Calculated properties

| Crystal | Space group | System | Functional | Remark | Result | lab value |
|---|---|---|---|---|---|---|
| YWN3 | Pm, monoclinic | C at the N position (site 2 of 3), substitution level 1/21 | r²SCAN | - | ΔE_sub 3.75 eV | - |
| PbTe2 | Pa-3, cubic | - | PET-OMat-S (machine-learned potential) | - | mean atomic volume 39.4 Å^3/atom | - |
| PtAu (100) | Cmmm, orthorhombic | 8.3 Å thin film | r2SCAN+SOC | - | workfunction 5.01 eV | - |
| HfTiV2Se8 | - | neutral Hf-on-vanadium antisite in a sheet, 36-atom supercell | HSE | doubtful | near-E_F spin polarization 40.80 %; total spin magnetic moment of the cell 6.964 μ_B; largest local magnetic moment (spin contribution) 1.618 μ_B | - |
| Co3AgCu2 (11-20) | P3m1, trigonal | 7.7 Å thin film | optPBE-vdW | doubtful: it includes the strain energy of another functional's geometry | surface energy 1.56 J m-2 | - |
| Cu2Zn3 (100) | Fdd2, orthorhombic | 8.7 Å thin film | HSEsol | doubtful: it includes the strain energy of another functional's geometry | surface energy 1.18 J m-2 | - |
| InGa4AsSb4 | Cm | - | GAM | - | theoretical E_gap (HOMO-LUMO) 0.082 eV | - |
| Pt2Al3 | P-3m1 | Hg substituting for Al (6-fold site), 1 in 18 | HSE | - | DOS within ~0.4 eV of E_F 0.174 states/eV per atom | - |
| CsCl-type VRu | - | Mn at the vanadium position, dopant: Mn, 6.25% | r²SCAN | doubtful: the cells may differ in a second way, such as a distortion that only some of them made, so their differences needn't come from the stated change | ⟨d⟩ from the doped site to its 8 NNs 2.637 Å | - |
| TiWP2 | P-3m1 | Mo substituting for W, 1 in 9 | r²SCAN | - | ΔE_sub -0.45 eV | - |
| Ir2CoAl | P3m1, trigonal | - | MACE-MPA-0 (machine-learned potential) | - | incompressibility 219 GPa | - |
| YNb2O6 (010) | C2/m, monoclinic | 7.6 Å thin film | r²SCAN | - | workfunction 3.28 eV | - |
| Ti4AuZnC2 (11-20) | P-6m2, hexagonal | 6.1 Å thin film | r2SCAN+SOC | - | DOS within ~0.2 eV of E_F 0.650 states/eV per atom | - |
| SrIn2SnO6 | R3, rhombohedral | Ca at the Sr position, substitution level 1/4 | GGA-PBEsol | - | ΔE_sub -0.32 eV | - |
| stishovite (silica) | P42/mnm, tetragonal | (101) facet, 9.0 Å thin film | r²SCAN | - | surface energy 2.17 J m-2 | SiO2 (phase not stated): mean surface energy = 0.287 J/m² |
| K2HfH6 | P-62m, hexagonal | Rb at the K position, substitution level 1/12 | r²SCAN | - | ΔE_sub 0.20 eV | - |
| Sr2NiCuSb2 | P-6m2 | - | HSE12s | doubtful | DOS within ~0.4 eV of E_F 0.230 states/eV per atom | - |
| Sr2CaAg3 | P-3m1, trigonal | - | r²SCAN | - | mean atomic volume 28.1 Å^3/atom | - |
| FeGa4Al | I4/mcm | Ge substituting for Al, 1 in 4 | GGA-PBEsol | - | ΔE_sub 0.18 eV | - |
| Sr2CaSe3 | Cmcm, orthorhombic | - | MACE-MPA-0 (machine-learned potential) | - | shear modulus (VRH average) 25.14 GPa; Hill Young's modulus E_H 62.59 GPa; maximum phonon frequency at Γ (simulation cell) 208.8 1/cm; mixing enthalpy with respect to P63/mmc CaSe and P63/mmc SrSe 8.901 meV per atom; VRH Poisson's ratio 0.245; longitudinal sound velocity v_l (polycrystalline) 4.218 km/s | - |
| C3NH5Br | P-1, triclinic | - | HSE06+D3 | - | theoretical band gap 4.88 eV | - |
| Y3Ag3SnSe8 | R-3m, rhombohedral | Cd at the Ag position, substitution level 1/6 | GGA-PBEsol | - | ΔE_sub -0.91 eV | - |
| MgY4Zn2Al | R-3m, rhombohedral | - | HSE | doubtful: it includes the strain energy of another functional's geometry | E_form -0.35 eV/atom | - |
| HfZr2Ni4Ge2Si2 | Immm, orthorhombic | - | r2SCAN+rVV10 | - | theoretical band gap 0.00 eV | - |
| TiVMoPt (110) | F-43m, cubic | 6.5 Å thin film | MS0 | doubtful: it includes the strain energy of another functional's geometry | surface energy 2.57 J m-2 | - |
| Ni3Au | I4/mmm | Li substituting for Ni (site 1 of 2), 16.7% Li | GGA-PBEsol | - | DOS within ~0.4 eV of E_F 1.412 states/eV per atom; near-E_F spin polarization -39.14 %; total spin magnetic moment of the cell 1.948 μ_B; largest local magnetic moment (spin contribution) 0.421 μ_B | - |
| Sc3Ag2Ga4 | C2/m | (001) surface, 14.5 Å film | HISS | - | theoretical band gap 0.00 eV | - |
| Ba3Sr | P-6m2, hexagonal | La at the Ba position (next to 12 Ba), substitution level 1/27 | r²SCAN | - | cell length a 4.420 Å; unit-cell edge length c 14.66 Å; ⟨d⟩ from the doped site to its 12 NNs 4.360 Å; atomic volume change ΔΩ/Ω_0 -2.063 % | - |
| Ti2SbTe2 | R-3m, rhombohedral | neutral Te self-interstitial, 35-atom supercell, referenced to the pure elements | r2SCAN+D3(BJ) | - | E_form 1.96 eV | - |
| WNi2 | P6/mmm, hexagonal | neutral W-on-Ni antisite, 36-atom supercell | r2SCAN+rVV10 | doubtful | DOS within ~0.4 eV of E_F 0.769 states/eV per atom | - |
| NaSrLaBr6 | P3, trigonal | neutral La self-interstitial, 27-atom supercell | DD-RSH-CAM | - | theoretical largest energy gap near the Fermi level 4.207 eV; total spin magnetic moment of the cell 3 μ_B; largest local magnetic moment (spin contribution) 0.700 μ_B | - |
| Ti2TaBi | - | (110)-oriented film, thickness t ≈ 12 Å | HSE12s | - | theoretical band gap 0.00 eV | - |